Simulation summary

At the BEEF-vdW level, Sc2TeS (R3m) (+2% biaxial strain in the (11-20) plane) (remark: doubtful: the average over energy may be far from the value at the Fermi level itself, and can even change the other way) shows a density of states within about 0.2 eV of the Fermi level of 0.266 states/eV per atom.